Calculated properties

[Mn(HO₂)₃(H₂O)₃]- (solvent: water) (distorted octahedral, sextet, ligand bound by 2 O and 1 OH, protonated at O ×2 and coordinated O; ligand, in any protonation state: peroxide) was studied in B3LYP-D4/C-PCM with no outer waters, where its shortest bond length from Mn to the ligand's O equals 2.081 Å, its longest bond length from Mn to the ligand's O equals 2.092 Å, its bond length from Mn to the ligand's OH equals 2.405 Å, its shortest bond length from Mn to water equals 2.271 Å and its longest bond length from Mn to water equals 2.322 Å.